Computed values

Compound & System & Method & Remark & Change in electrostatic potential difference across the slab (vacuum above minus vacuum below) [mV] & Half the magnitude of the change in 2D out-of-plane polarization on switching [pC/m] \\
\hline
antiparallel bilayer of CdI2-type ZnBr2 on ZrS2 sliding from AbC AcB to AbC BaC stacking & sites lettered from the bottom, anions in capitals, strained to a common lattice & HSE06-D3(BJ) on r²SCAN+rVV10 geometries & not checked against measurements & -20.9 & 0.092 \\
ZrS$_2$-supported ZrSSe layer (Se-Zr-S bottom to top) under the AbC AbC → AbC BcA sliding transition & sites lettered from the bottom, anions in capitals, strained to a common lattice & HSE06-D3(BJ) on r²SCAN+rVV10 geometries & not checked against measurements & 37.9 & 0.168 \\
bilayer of MoSSe (Se-Mo-S from the bottom) over MoSSe (S-Mo-Se from the bottom) along the sliding path from AbA BcB to AbA CaC & at -4% biaxial strain, sites lettered from the bottom, anions in capitals & HSE06-D3(BJ) on r²SCAN+rVV10 geometries & not checked against measurements & 42.7 & 0.189 \\
a bilayer of PtSSe (S-Pt-Se from the bottom) on PtSSe (Se-Pt-S from the bottom) sliding from AcB CaB to AcB AbC stacking & sites lettered from the bottom, anions in capitals & HSE06-D3(BJ) on r²SCAN+rVV10 geometries & not checked against measurements & 192.3 & 0.851 \\